DFT results

Calculations on the isolated neutral Ar–W diatomic system (lowest electronic state found, relative to the separate atoms) with scalar-relativistic CCSD(T) (remark: not checked against measurements) yield an interaction energy (0.9 Å apart) of 222.5 eV.
Calculations on the isolated neutral Na–Re diatomic system (lowest electronic state found, relative to the separate atoms) with scalar-relativistic CCSD(T) (remark: not checked against measurements; lacks spin-orbit coupling, which matters here; less sure, as one determinant describes the pair poorly) yield an interaction energy (2.2 Å apart) of 1.290 eV and an interaction energy (2.4 Å apart) of 0.670 eV.
With scalar-relativistic PBE0, we obtain for the isolated neutral Na–Xe diatomic system (lowest electronic state found, relative to the separate atoms) (remark: not checked against measurements; the basis may hold a barely bound electron too tightly) an interaction energy (0.35 Å apart) of 2995.0 eV.
Calculations on an isolated pair of neutral Cl and Ta atoms (lowest electronic state found, relative to the separate atoms) with scalar-relativistic ωB97M-V (remark: not checked against measurements) yield an interaction energy (0.3 Å apart) of 7248.8 eV, an interaction energy (0.35 Å apart) of 4841.4 eV, an interaction energy (0.4 Å apart) of 3350.7 eV, an interaction energy (0.45 Å apart) of 2359.0 eV, an interaction energy (0.5 Å apart) of 1688.0 eV and an interaction energy (0.6 Å apart) of 922.5 eV.
With scalar-relativistic r²SCAN, we obtain for the isolated neutral Ne–Te diatomic system (lowest electronic state found, relative to the separate atoms) (remark: not checked against measurements) an interaction energy (1.1 Å apart) of 55.53 eV, an interaction energy (1.2 Å apart) of 35.06 eV, an interaction energy (1.3 Å apart) of 22.52 eV, an interaction energy (1.4 Å apart) of 14.75 eV, an interaction energy (1.5 Å apart) of 9.892 eV and an interaction energy (1.6 Å apart) of 6.815 eV.
With scalar-relativistic r²SCAN, we obtain for the isolated neutral In–W diatomic system (lowest electronic state found, relative to the separate atoms) (remark: not checked against measurements; lacks spin-orbit coupling, which matters here) an interaction energy (1.8 Å apart) of 9.431 eV, an interaction energy (2 Å apart) of 3.306 eV, an interaction energy (2.2 Å apart) of 0.456 eV, an interaction energy (2.4 Å apart) of -0.880 eV and an interaction energy (2.6 Å apart) of -1.509 eV.
With scalar-relativistic PBE0, we obtain for the isolated neutral N–Re diatomic system (lowest electronic state found, relative to the separate atoms) (remark: not checked against measurements) an interaction energy (0.2 Å apart) of 8253.6 eV, an interaction energy (0.25 Å apart) of 5049.3 eV, an interaction energy (0.3 Å apart) of 3287.1 eV, an interaction energy (0.35 Å apart) of 2203.5 eV, an interaction energy (0.4 Å apart) of 1517.6 eV and an interaction energy (0.45 Å apart) of 1076.0 eV.
Calculations on the isolated neutral Ti–W diatomic system (lowest electronic state found, relative to the separate atoms) with scalar-relativistic ωB97M-V (remark: not checked against measurements; lacks spin-orbit coupling, which matters here) yield an interaction energy (1.6 Å apart) of 2.492 eV, an interaction energy (1.8 Å apart) of -0.860 eV and an interaction energy (2 Å apart) of -1.489 eV.
Calculations on the isolated neutral C–Te diatomic system (lowest electronic state found, relative to the separate atoms) with scalar-relativistic r²SCAN (remark: not checked against measurements) yield an interaction energy (0.15 Å apart) of 10229.8 eV, an interaction energy (0.2 Å apart) of 5964.3 eV, an interaction energy (0.25 Å apart) of 3711.5 eV, an interaction energy (0.3 Å apart) of 2440.2 eV, an interaction energy (0.35 Å apart) of 1692.3 eV and an interaction energy (0.4 Å apart) of 1225.5 eV.
Calculations on the isolated neutral Be–B diatomic system (lowest electronic state found, relative to the separate atoms) with scalar-relativistic ωB97M-V (remark: not checked against measurements) yield an interaction energy (0.25 Å apart) of 384.2 eV, an interaction energy (0.3 Å apart) of 261.6 eV, an interaction energy (0.35 Å apart) of 183.5 eV, an interaction energy (0.4 Å apart) of 132.5 eV, an interaction energy (0.45 Å apart) of 98.40 eV and an interaction energy (0.5 Å apart) of 75.12 eV.
Calculations on the isolated neutral Y–Sn diatomic system (lowest electronic state found, relative to the separate atoms) with scalar-relativistic MP2 (remark: not checked against measurements) yield an interaction energy (0.9 Å apart) of 362.5 eV, an interaction energy (1 Å apart) of 233.2 eV, an interaction energy (1.1 Å apart) of 155.1 eV, an interaction energy (1.2 Å apart) of 105.2 eV, an interaction energy (1.3 Å apart) of 71.88 eV and an interaction energy (1.4 Å apart) of 49.16 eV.
Calculations on the isolated neutral Cu–Cd diatomic system (lowest electronic state found, relative to the separate atoms) with scalar-relativistic r²SCAN (remark: not checked against measurements) yield an interaction energy (2.2 Å apart) of -0.506 eV and an interaction energy (2.4 Å apart) of -0.787 eV.
Calculations on the isolated neutral C–Ni diatomic system (lowest electronic state found, relative to the separate atoms) with scalar-relativistic LDA (remark: not checked against measurements) yield an interaction energy (0.35 Å apart) of 940.9 eV, an interaction energy (0.4 Å apart) of 672.0 eV, an interaction energy (0.45 Å apart) of 484.4 eV, an interaction energy (0.5 Å apart) of 348.0 eV, an interaction energy (0.6 Å apart) of 176.9 eV and an interaction energy (0.7 Å apart) of 91.54 eV.
Calculations on the isolated neutral Ga–Zr diatomic system (lowest electronic state found, relative to the separate atoms) with scalar-relativistic r²SCAN (remark: not checked against measurements; r2SCAN's free Zr atom has a configuration that isn't the lowest in CCSD(T)) yield an interaction energy (1.6 Å apart) of 10.85 eV, an interaction energy (1.8 Å apart) of 3.959 eV, an interaction energy (2 Å apart) of 0.777 eV, an interaction energy (2.2 Å apart) of -1.092 eV and an interaction energy (2.4 Å apart) of -1.858 eV.
Calculations on the isolated neutral K–Zr diatomic system (lowest electronic state found, relative to the separate atoms) with scalar-relativistic PBE0 (remark: not checked against measurements) yield an interaction energy (0.25 Å apart) of 8203.3 eV, an interaction energy (0.3 Å apart) of 5400.3 eV, an interaction energy (0.35 Å apart) of 3768.8 eV, an interaction energy (0.4 Å apart) of 2633.2 eV, an interaction energy (0.45 Å apart) of 1871.5 eV and an interaction energy (0.5 Å apart) of 1373.9 eV.
Calculations on the isolated neutral K–Pt diatomic system (lowest electronic state found, relative to the separate atoms) with scalar-relativistic ωB97M-V (remark: not checked against measurements; lacks spin-orbit coupling, which matters here) yield an interaction energy (1.6 Å apart) of 7.932 eV, an interaction energy (1.8 Å apart) of 1.998 eV, an interaction energy (2 Å apart) of -0.307 eV and an interaction energy (2.2 Å apart) of -1.215 eV.
Calculations on an isolated pair of neutral P and V atoms (lowest electronic state found, relative to the separate atoms) with scalar-relativistic CCSD(T) (remark: not checked against measurements; less sure, as one determinant describes the pair poorly) yield an interaction energy (1.1 Å apart) of 41.05 eV.
With scalar-relativistic ωB97M-V, we obtain for the isolated neutral Ti–Te diatomic system (lowest electronic state found, relative to the separate atoms) (remark: not checked against measurements) an interaction energy (1.2 Å apart) of 78.03 eV, an interaction energy (1.3 Å apart) of 52.00 eV, an interaction energy (1.4 Å apart) of 35.02 eV, an interaction energy (1.5 Å apart) of 22.97 eV, an interaction energy (1.6 Å apart) of 14.55 eV and an interaction energy (1.8 Å apart) of 4.438 eV.
Calculations on the isolated neutral Sc–Ni diatomic system (lowest electronic state found, relative to the separate atoms) with scalar-relativistic ωB97M-V (remark: not checked against measurements) yield an interaction energy (1.1 Å apart) of 35.89 eV, an interaction energy (1.2 Å apart) of 20.56 eV, an interaction energy (1.3 Å apart) of 11.31 eV, an interaction energy (1.4 Å apart) of 5.821 eV, an interaction energy (1.5 Å apart) of 2.654 eV and an interaction energy (1.6 Å apart) of 0.854 eV.
With scalar-relativistic PBE0, we obtain for the isolated neutral Ca–Y diatomic system (lowest electronic state found, relative to the separate atoms) (remark: not checked against measurements) an interaction energy (0.25 Å apart) of 8383.7 eV, an interaction energy (0.3 Å apart) of 5517.0 eV, an interaction energy (0.35 Å apart) of 3849.1 eV, an interaction energy (0.4 Å apart) of 2673.7 eV, an interaction energy (0.45 Å apart) of 1897.2 eV and an interaction energy (0.5 Å apart) of 1391.7 eV.
Calculations on the isolated neutral Fe–As diatomic system (lowest electronic state found, relative to the separate atoms) with scalar-relativistic CCSD(T) (remark: not checked against measurements; less sure, as one determinant describes the pair poorly) yield an interaction energy (1 Å apart) of 102.8 eV.
With scalar-relativistic ωB97M-V, we obtain for the isolated neutral Ne–Xe diatomic system (lowest electronic state found, relative to the separate atoms) (remark: the same calculation in r2SCAN missed its lab check on noble gases' repulsion below 80 eV) an interaction energy (0.2 Å apart) of 9626.7 eV, an interaction energy (0.25 Å apart) of 5935.0 eV, an interaction energy (0.3 Å apart) of 3941.2 eV, an interaction energy (0.35 Å apart) of 2753.7 eV, an interaction energy (0.4 Å apart) of 1964.7 eV and an interaction energy (0.45 Å apart) of 1422.2 eV.
Calculations on an isolated pair of neutral Ag and La atoms (lowest electronic state found, relative to the separate atoms) with scalar-relativistic ωB97M-V (remark: not checked against measurements) yield an interaction energy (1.4 Å apart) of 45.26 eV, an interaction energy (1.5 Å apart) of 29.60 eV, an interaction energy (1.6 Å apart) of 19.36 eV, an interaction energy (1.8 Å apart) of 8.154 eV, an interaction energy (2 Å apart) of 3.145 eV and an interaction energy (2.2 Å apart) of 0.711 eV.
With scalar-relativistic LDA, we obtain for an isolated pair of neutral N and Sn atoms (lowest electronic state found, relative to the separate atoms) (remark: not checked against measurements) an interaction energy (1 Å apart) of 54.96 eV, an interaction energy (1.1 Å apart) of 32.92 eV, an interaction energy (1.2 Å apart) of 18.39 eV, an interaction energy (1.3 Å apart) of 8.951 eV, an interaction energy (1.4 Å apart) of 2.993 eV and an interaction energy (1.5 Å apart) of -0.616 eV.
Calculations on the isolated neutral P–Zr diatomic system (lowest electronic state found, relative to the separate atoms) with scalar-relativistic r²SCAN (remark: not checked against measurements; r2SCAN's free Zr atom has a configuration that isn't the lowest in CCSD(T)) yield an interaction energy (0.9 Å apart) of 174.5 eV, an interaction energy (1 Å apart) of 113.5 eV, an interaction energy (1.1 Å apart) of 72.38 eV, an interaction energy (1.2 Å apart) of 46.06 eV, an interaction energy (1.3 Å apart) of 29.43 eV and an interaction energy (1.4 Å apart) of 18.28 eV.
With scalar-relativistic CCSD(T), we obtain for an isolated pair of neutral Ne and Tl atoms (lowest electronic state found, relative to the separate atoms) (remark: not checked against measurements; lacks spin-orbit coupling, which matters here) an interaction energy (1.5 Å apart) of 12.53 eV, an interaction energy (1.6 Å apart) of 8.347 eV, an interaction energy (1.8 Å apart) of 3.812 eV, an interaction energy (2 Å apart) of 1.790 eV, an interaction energy (2.2 Å apart) of 0.850 eV and an interaction energy (2.4 Å apart) of 0.400 eV.
Calculations on the isolated neutral Fe–Cs diatomic system (lowest electronic state found, relative to the separate atoms) with scalar-relativistic r²SCAN (remark: not checked against measurements) yield an interaction energy (2.2 Å apart) of 0.493 eV, an interaction energy (2.4 Å apart) of -0.216 eV and an interaction energy (2.6 Å apart) of -0.618 eV.
Calculations on the isolated neutral Mn–Tl diatomic system (lowest electronic state found, relative to the separate atoms) with scalar-relativistic MP2 (remark: not checked against measurements) yield an interaction energy (0.3 Å apart) of 11115.3 eV, an interaction energy (0.35 Å apart) of 7350.9 eV, an interaction energy (0.8 Å apart) of 459.1 eV and an interaction energy (0.9 Å apart) of 284.3 eV.
Calculations on the isolated neutral Sr–Nb diatomic system (lowest electronic state found, relative to the separate atoms) with scalar-relativistic Hartree-Fock (remark: not checked against measurements) yield an interaction energy (0.3 Å apart) of 9661.7 eV, an interaction energy (0.35 Å apart) of 6465.0 eV, an interaction energy (0.4 Å apart) of 4559.1 eV, an interaction energy (0.45 Å apart) of 3304.9 eV, an interaction energy (0.5 Å apart) of 2357.6 eV and an interaction energy (0.6 Å apart) of 1292.9 eV.
Calculations on the isolated neutral Al–K diatomic system (lowest electronic state found, relative to the separate atoms) with scalar-relativistic r²SCAN (remark: not checked against measurements) yield an interaction energy (0.125 Å apart) of 12266.0 eV, an interaction energy (0.15 Å apart) of 8946.2 eV, an interaction energy (0.2 Å apart) of 5161.1 eV, an interaction energy (0.25 Å apart) of 3242.6 eV, an interaction energy (0.3 Å apart) of 2197.3 eV and an interaction energy (0.35 Å apart) of 1587.8 eV.
With scalar-relativistic PBE0, we obtain for an isolated pair of neutral Al and Ru atoms (lowest electronic state found, relative to the separate atoms) (remark: not checked against measurements) an interaction energy (1.1 Å apart) of 59.16 eV, an interaction energy (1.2 Å apart) of 36.93 eV, an interaction energy (1.3 Å apart) of 22.96 eV, an interaction energy (1.4 Å apart) of 13.75 eV, an interaction energy (1.5 Å apart) of 7.684 eV and an interaction energy (1.6 Å apart) of 3.784 eV.
Calculations on an isolated pair of neutral F and Sb atoms (lowest electronic state found, relative to the separate atoms) with scalar-relativistic CCSD(T) (remark: not checked against measurements) yield an interaction energy (1.8 Å apart) of -3.851 eV.